Calculated properties

TiAl2PbO6 (P4/mmm) (at a pressure of 10 GPa) was studied in revPBE, where its calculated smallest direct gap equals 1.005 eV.